When zinc gallium selenide (#40) (-1% biaxial strain in the (001) plane) is calculated with DFT (PBEsol), the lattice constant a is 7.703 Å, the lattice constant b is 7.692 Å, the lattice constant c is 11.00 Å, the density is 5.305 g/cm³, the mean distance to the nearest neighbour is 2.401 Å and the shortest distance from Se to its first shell of neighbours is 2.365 Å. In the lab, unstrained ZnGa2Se4 (defect chalcopyrite or defect stannite) shows a density of 5.13 g/cm³ (298 K).